DFT results

At the r2SCAN+rVV10 level, La4GePSe2 [P2/m] shows a ΔH_f of -1.91 eV/atom. According to r²SCAN, Sc6Ru5Si [Cmmm] has a ΔH_f of -0.63 eV/atom.